First-principles data

HSE06 gives the (11-20) surface of La2ZnVO6 (R-3) (5.6 Å film) an electron affinity χ of 2.1 eV.

HSE06 gives a thin (100)-oriented layer of KGeF3 (about 14 Å thick (on the ordered crystal's own axes)) an electron affinity χ of 1.4 eV.

r²SCAN predicts that a (001) slab of orthorhombic CuAgF3 (Pnma) (11.0 Å film) (remark: doubtful) has an electron affinity χ of 6.0 eV.

HSE06 predicts that the (11-20) surface of InAl4P3Sb2 (R3m) (4.1 Å film) has an electron affinity χ of 3.5 eV.

WC gives a (100) slab of monoclinic AgYSrSe3 (P21/m) (8.0 Å film) an electron affinity χ of 4.2 eV.

r2SCAN+D3(BJ)-ATM+SOC predicts that a 2D sheet of monoclinic Mo4S5Se2Te (Pm) (3 layers) (remark: doubtful) has an electron affinity χ of 3.9 eV.

HSE06 gives the (11-20) surface of Ga4AlAs4Sb (R3m) (8.1 Å film) an electron affinity χ of 3.8 eV.

HSE06 gives the (010) surface of CdZn4S3Te2 (Imm2) (6.1 Å film) an electron affinity χ of 3.6 eV.

HSE06 predicts that a (100) slab of orthorhombic NiCu2O3 (Pmmn) (3.9 Å film) (remark: not the ground state) has an electron affinity χ of 4.0 eV.

HSE12 gives a (11-20) slab of trigonal Ti2CeO6 (P-31m) (7.6 Å film) an electron affinity χ of 4.0 eV.

HISS gives a (100) slab of tetragonal ordered In0.2Al0.8N (I-4) (7.1 Å film) an electron affinity χ of 4.6 eV.

HSE06+D3 gives a 2D sheet of monoclinic MgSb2F8 (C2/m) (1 layer) an electron affinity χ of 1.1 eV.

r²SCAN predicts that a (100) slab of orthorhombic CoNaF3 (Pnma) (8.4 Å film) (remark: not the ground state) has an electron affinity χ of 3.9 eV.

PBEsol gives the (11-20) surface of K4ZnSb2 (R-3m) (5.9 Å film) an electron affinity χ of 1.6 eV.

SCAN+rVV10 gives a (010) slab of orthorhombic ordered BaSe0.5Te0.5 (Pmmn) (10.2 Å film) an electron affinity χ of 2.3 eV.

HISS predicts that a (100) slab of monoclinic CoBaTe2O8 (C2/m) (4.2 Å film) (remark: doubtful) has an electron affinity χ of 4.8 eV.

r2SCAN+rVV10 predicts that the (100) surface of CsAlCl4 (Pnma) (17.5 Å film) has an electron affinity χ of 1.1 eV.

r²SCAN predicts that a (11-20) slab of rhombohedral IrKS2 (R-3m) (7.4 Å film) has an electron affinity χ of 3.0 eV.

PBEsol gives the (10-10) surface of Cs2ScCoBr6 (P-3m1) (6.6 Å film) an electron affinity χ of 2.3 eV.

LDA gives a 2D sheet of monoclinic RhSbSe4 (C2/m) (4 layers) an electron affinity χ of 5.0 eV.

r²SCAN predicts that the (100) surface of In2PAs (Pca21) (7.3 Å film) has an electron affinity χ of 3.9 eV.

r²SCAN predicts that a (110) slab of orthorhombic Y2CaSe4 (Imma) (5.8 Å film) has an electron affinity χ of 3.1 eV.

N12 predicts that a (100) slab of monoclinic ordered In0.4Al0.6N (C2) (10.9 Å film) has an electron affinity χ of 3.2 eV.

HSE06 gives a (11-20) slab of hexagonal MoZnN2 (P63/mmc) (5.8 Å film) an electron affinity χ of 3.4 eV.

r2SCAN+D3(BJ) gives a (010) slab of monoclinic ZnHgBe2Se4 (Cm) (9.7 Å film) an electron affinity χ of 3.7 eV.

HISS gives the (010) surface of BaSr4O5 (C2/m) (5.5 Å film) an electron affinity χ of 1.2 eV.

r2SCAN+SOC predicts that the (100) surface of LaCN2F (Cmcm) (3.8 Å film) has an electron affinity χ of 2.7 eV.

LDA predicts that a (11-20) slab of trigonal CdTlAsBr6 (P312) (3.5 Å film) has an electron affinity χ of 4.5 eV.

MS0 gives a 2D sheet of trigonal PdPt2Se6 (P-31m) (2 layers) an electron affinity χ of 4.7 eV.

HSE06 predicts that a (110) slab of orthorhombic Sn2OFBr (Cmme) (5.1 Å film) has an electron affinity χ of 2.3 eV.

HSE06 predicts that a (010) slab of orthorhombic HgTl2Se2 (Pbam) (5.7 Å film) has an electron affinity χ of 3.4 eV.

r²SCAN predicts that a (11-20) slab of hexagonal ZnSrOTe (P63mc) (10.4 Å film) has an electron affinity χ of 2.0 eV.